Crystal & Case & Functional & Remark & Shortest adsorbate–surface C–Ru distance [Å] \\
\hline
CF adsorbed on Ru(0001) precovered with 1 ML H in fcc hollows & 0.99 intact molecules per nm² & RPBE & at best metastable, as a reacted form is lower in r2SCAN+rVV10; a bond of the surface opens & 2.02 \\